Formula, Space group, Method, Magnetic moment per atom [μB/atom]
Fe14 Ir1 Rh1, P4/mmm, r²SCAN, 2.5